First-principles data

Crystal, Space group, Theory, Remark, Result
Cr2VO6, Pbcn, r2SCAN+U, -, volume 10.2 A^3/atom
SrAuZnGa2, I-4m2, r2SCAN, -, C11 113 GPa; C12 29.5 GPa; C13 55.8 GPa; C33 102 GPa; C44 24.2 GPa; C66 20.7 GPa
Zr3NiPd3As4, Pm, r2SCAN, -, bulk modulus 136 GPa
Sr2Au3Ga4Si2, Cmmm, r2SCAN, -, density of electronic states at εF 0.33 per eV per atom
SrMgCu2Ge2, P-3m1, r2SCAN, "metallic, and in good metals electrons carry most of the heat", Wiedemann–Franz electronic thermal conductivity at 300 K 37 W/m·K; Pugh ratio (K/G) 1.59; speed of sound (longitudinal) 4.83 km/s; speed of sound (transverse waves) 2.83 km/s; average elastic wave velocity vm 3.13 km/s; Debye temperature 350 K; minimum lattice thermal conductivity 0.82 W/m·K
Tl2CeI4Br2, C2/m, r2SCAN+rVV10, -, average QTAIM charge of Tl 0.69 e; average QTAIM charge of Ce 1.90 e; average QTAIM charge of I -0.52 e; average QTAIM charge of Br -0.60 e
Mg6ZnGa5, Cmmm, r2SCAN, -, volume 18.2 A^3/atom
Li2HfN2, P-3m1, HSE06, -, calculated E_gap 2.93 eV
K(F2)2(HF2), C2/m, r2SCAN, -, density-of-states mass of conduction electrons 6.1 m_0; 300 K effective density of conduction-band states NC 3.7e+20 cm⁻³; energy offset of the second conduction band from the first 0.06 eV; effective mass (holes) 11 m_0; density-of-states mass md* for holes 15 m_0; effective valence band density of states (300 K) 1.5e+21 cm⁻³
Ca3MnI8, R-3m, r2SCAN+U+rVV10, -, magnetic moment 0.00 Bohr magnetons per atom
C26H26Cu2N8O8, P-1, r2SCAN+rVV10, -, energy above hull (E_hull) 218 meV per atom; cohesion energy 4.97 eV/atom; theoretical density 1.70 g/cm³
Sc8Ge3SbTe4, R-3m, r2SCAN, -, C11 131 GPa; C12 38.2 GPa; C13 45.9 GPa; C33 120 GPa; C44 53.9 GPa; C14 -13.7 GPa
C15H13AgN8O3, P-1, r2SCAN with spin–orbit coupling, -, VB spin splitting 0.00 meV; spin-splitting parameter α of the valence band 0.00 eV Å; conduction-electron spin splitting 0.00 meV; linear spin-splitting coefficient of the conduction band 0.00 eV Å
NbWIr2, P4/mmm, r2SCAN, "metallic, and in good metals electrons carry most of the heat", Pugh ratio (K/G) 2.06; speed of sound (longitudinal) 5.39 km/s; speed of sound (transverse waves) 2.93 km/s; average elastic wave velocity vm 3.27 km/s; Debye temperature 391 K; minimum lattice thermal conductivity 1.0 W/m·K
K2CuBr2Cl2, Fmmm, HSE06, -, calculated E_gap 2.38 eV
VC10O6N3H8, C2, r2SCAN+rVV10, -, EFG Vzz (V) 5.41 ×10²¹ V/m²; EFG asymmetry parameter η at the V site 0.11; absolute value of the nuclear quadrupole coupling constant of vanadium 6.80 MHz; highest nuclear quadrupole resonance frequency of vanadium 1.46 MHz
FeSnF4, P2_1/c, r2SCAN+U, -, splitting between the top valence band and the next same-spin band 0.94 eV
BaSr2As2, P-3m1, r2SCAN+rVV10, -, me* (∥ ab) 0.81 m_0; electron m* (∥ c) 0.65 m_0
HfSe2S, P21/m, r2SCAN with spin–orbit coupling, -, SOC-induced split-off energy of the valence band 0.16 eV; VB spin splitting 0.00 meV; spin-splitting parameter α of the valence band 0.00 eV Å; conduction-electron spin splitting 0.00 meV; linear spin-splitting coefficient of the conduction band 0.00 eV Å
Li4PtHfO6, C2, r2SCAN with spin–orbit coupling, -, r²SCAN energy gap with spin-orbit interaction 2.72 eV
Zr2I3Cl3, P-62m, r2SCAN+rVV10, -, energy separation between the two highest valence bands 2.53 eV
FeRhF, P2/m, r2SCAN, -, average QTAIM charge of Fe 1.03 e; average QTAIM charge of Rh -0.25 e; average QTAIM charge of F -0.78 e
MgTi2NiPt2Zn2, P-4m2, r2SCAN, -, formation energy per atom -0.59 eV/atom
RbBiCu2F8, I422, r2SCAN+U, -, mean Rb Bader volume 23.2 Å^3; mean Bi Bader volume 15.9 Å^3; mean Cu Bader volume 11.5 Å^3; mean F Bader volume 14.5 Å^3